First-principles data

Crystal	Symmetry	Case	Method	Remark	Result
corundum (Al₂O₃)	-	Ta_{Al} defect, total magnetic moment 1 μB for q = -3 and 0 μB for q = -4, metastable configuration at q = -4	HSE06	one charge is never the lowest (negative U)	ΔQ (-3/-4) 2.15 amu^½ Å; ΔR_max between charge states -3 and -4 0.25 Å
monoclinic HfO2	P21/c	Sn on Hf's site next to interstitial H, net spin 1 μB at charge 0 and 0 μB at charge -1, in a metastable form at charge 0	HSE06	one charge is never the lowest (negative U); it has rearranged away from the named sites	ΔQ (0/-1) 3.60 amu^½ Å; ΔR_max between charge states 0 and -1 0.62 Å
β-Si₃N₄	-	Hf_{Si}-V_{N} pair, 3-coordinate N site, mean N–Si bond length 1.73 Å, spin-only moments 0 μB (charge +1) and 1 μB (charge 0)	HSE06	-	ΔQ (+1/0) 2.18 amu^½ Å; ΔR_max between charge states +1 and 0 0.14 Å
interstitially incorporated O close to where an amorphous HfO₂ film meets a single layer of MoS₂	-	0.1 Å into the monolayer MoS2 from interface 1, bonded to 1 S at charge 0, bonded to 1 H + 1 Hf at charge -2	HSE06+D3(BJ)	one site in one model; the defect moves or rebonds away from this site; this method missed its lab check; includes rebonding	ΔQ (0/-2) 9.2 amu^½ Å
3C-SiC	-	Mo_{Si} defect, μ_tot(q = +1) = 1 μB, μ_tot(q = 0) = 2 μB	HISS	-	ΔQ (+1/0) 0.61 amu^½ Å; ΔR_max between charge states +1 and 0 0.05 Å
cubic GaP	-	V_{P} defect, μ_tot(q = +1) = 0 μB, μ_tot(q = 0) = 1 μB	HSE06	one charge is never the lowest (negative U)	ΔQ (+1/0) 5.13 amu^½ Å; ΔR_max between charge states +1 and 0 0.36 Å
low quartz (SiO₂)	-	F_{O}-Hf_{Si} pair, total magnetic moment 0 μB for q = +1 and 1 μB for q = 0, metastable configuration at q = +1	HISS	it has rearranged away from the named sites; one charge is never the lowest (negative U)	ΔQ (+1/0) 6.72 amu^½ Å; ΔR_max between charge states +1 and 0 0.81 Å
an In vacancy near the interface of Al2O3 on cation-terminated In0.5Ga0.5As(001)	-	6.4 Å into the In0.5Ga0.5As from interface 2, the lower cation-terminated (001) face of In0.5Ga0.5As against Al2O3, at a site bonded to 4 As	HSE06	one site in one model; the defect moves or rebonds away from this site; this method missed its lab check; includes rebonding	ΔQ (+1/-2) 23.6 amu^½ Å
diamond cubic Si	Fd-3m	As on Si's site next to As on Si's site, net spin 1 μB at charge +1 and 0 μB at charge 0	HISS	it has rearranged away from the named sites; the pair isn't bound at some charges	ΔQ (+1/0) 7.69 amu^½ Å; ΔR_max between charge states +1 and 0 0.84 Å
C	Fd-3m	Re on C's site, net spin 1 μB at charge 0 and 0 μB at charge -1	r2SCAN	-	ΔQ (0/-1) 0.18 amu^½ Å; ΔR_max between charge states 0 and -1 0.01 Å
zincblende Si₀.₅Ge₀.₅	F-43m	Hᵢ-Oᵢ pair, ordered-alloy cell, N↑ − N↓ equivalent to 1 μB with defect charge 0 and 0 μB with defect charge -1	DD-r²SCAN	one charge is never the lowest (negative U)	ΔQ (0/-1) 3.62 amu^½ Å; ΔR_max between charge states 0 and -1 0.34 Å
beta-Ga₂O₃	C2/m	Be_{Ga} defect, 4-coordinate Ga site, mean Ga–O bond length 1.84 Å, spin-only moments 1 μB (charge 0) and 0 μB (charge -1)	r2SCAN	-	ΔQ (0/-1) 2.12 amu^½ Å; ΔR_max between charge states 0 and -1 0.23 Å